Computed values

NiTcO3 (space group R3c) by r²SCAN+rVV10 => density 6.62 g/cm³, energy above competing phases 30 meV/atom, cohesive energy 5.51 eV/atom
CaN2Si (space group P2_12_12_1) by r2SCAN meta-GGA => density 3.35 g/cm³, energy above competing phases 16 meV/atom, cohesive energy 5.51 eV/atom
tungsten manganese boride (WMn3B4) (space group Pm) by r2SCAN meta-GGA => density 8.98 g/cm³, energy above competing phases 16 meV/atom, cohesive energy 5.74 eV/atom, states at Fermi level 0.23 per eV per atom
LiSbO3 (space group R-3) by r2SCAN meta-GGA => density 5.17 g/cm³, energy above competing phases 29 meV/atom, cohesive energy 4.32 eV/atom
lanthanum osmium iodide (La3OsI3) (space group P2_1/m) by r²SCAN+rVV10 => density 6.43 g/cm³, energy above competing phases -43 meV/atom, cohesive energy 4.90 eV/atom, states at Fermi level 0.00 per eV per atom
gadolinium bismuth thorium oxide (GdBiThO2) (space group Cmce) by r2SCAN meta-GGA => density 10.13 g/cm³, cohesive energy 6.51 eV/atom
osmium indium phosphide (Os8In2P) (space group P4/mmm) by r2SCAN meta-GGA => density 17.59 g/cm³, energy above competing phases 700 meV/atom, cohesive energy 6.05 eV/atom, states at Fermi level 0.90 per eV per atom
silver iridium oxide (AgIrO2) (space group R-3m) by vdW-DF3-opt2 => density 10.32 g/cm³
calcium lead iridium oxide (Ca3Pb3Ir2O12) (space group P1) by r2SCAN meta-GGA => density 8.06 g/cm³, energy above competing phases 35 meV/atom, cohesive energy 4.88 eV/atom, states at Fermi level 0.03 per eV per atom
hafnium platinum germanide (HfPtGe) (space group P-62m) by r2SCAN meta-GGA => density 14.60 g/cm³, cohesive energy 6.22 eV/atom, states at Fermi level 0.346 per eV per atom
CaYNiSi2 (space group C2/m) by r2SCAN meta-GGA => density 4.21 g/cm³, energy above competing phases 47 meV/atom, cohesive energy 4.77 eV/atom, states at Fermi level 0.41 per eV per atom
IrPSb (space group P2_1/c) by r²SCAN+rVV10 => density 10.32 g/cm³, energy above competing phases -12 meV/atom, cohesive energy 5.29 eV/atom
Ag3Co4O8 (space group R-3m) by r2SCAN meta-GGA => density 7.24 g/cm³, energy above competing phases 53 meV/atom, cohesive energy 4.32 eV/atom, states at Fermi level 0.16 per eV per atom
potassium manganese palladium chloride (K2MnPdCl6) (space group P2_1/m) by r²SCAN+U => density 3.09 g/cm³, energy above competing phases 27 meV/atom
Na2AcCmPo4 (space group R-3m) by r2SCAN meta-GGA => density 7.52 g/cm³, energy above competing phases 10 meV/atom, cohesive energy 3.59 eV/atom
intermetallic Co3Ni (space group P6_3/mmc) by r2SCAN meta-GGA => density 9.19 g/cm³, energy above competing phases 8 meV/atom, cohesive energy 4.72 eV/atom, states at Fermi level 0.57 per eV per atom
iron chloride (FeCl3) (space group P-1) by r²SCAN+rVV10 => density 2.98 g/cm³, energy above competing phases 46 meV/atom, cohesive energy 3.32 eV/atom [experiment: FeCl3 (R-3): cohesive energy 1180.8 kJ/mol (298 K); FeCl3 (molysite, R-3): density 2.9 g/cm³ (measured specific gravity)]
Bi2O7Se2Th3 (space group P4/nmm) by r²SCAN+rVV10 => density 9.21 g/cm³, energy above competing phases 18 meV/atom, cohesive energy 6.53 eV/atom
tungsten nickel phosphide (WNi3P2) (space group P2_1/m) by r2SCAN meta-GGA => density 9.96 g/cm³, cohesive energy 5.20 eV/atom, states at Fermi level 0.34 per eV per atom
lanthanum copper arsenide (LaCuAs) (space group P6_3/mmc) by r2SCAN meta-GGA => density 7.15 g/cm³, energy above competing phases 162 meV/atom, cohesive energy 4.63 eV/atom, states at Fermi level 0.77 per eV per atom
intermetallic Na2In3 (space group P4/m) by r2SCAN meta-GGA => density 5.05 g/cm³, energy above competing phases 80 meV/atom, cohesive energy 2.03 eV/atom, states at Fermi level 0.43 per eV per atom
tantalum tungsten rhenium telluride (Ta4WReTe2) (space group P4mm) by r²SCAN+rVV10 => density 14.25 g/cm³, energy above competing phases 136 meV/atom, cohesive energy 7.06 eV/atom, states at Fermi level 0.66 per eV per atom
MnCr4S8 (space group F-43m) by r2SCAN meta-GGA => density 3.57 g/cm³, energy above competing phases 45 meV/atom, cohesive energy 4.09 eV/atom, states at Fermi level 0.23 per eV per atom
Sr2VH2O2 (space group I4/mmm) by r2SCAN meta-GGA => density 4.21 g/cm³, energy above competing phases 114 meV/atom, cohesive energy 4.40 eV/atom, states at Fermi level 0.26 per eV per atom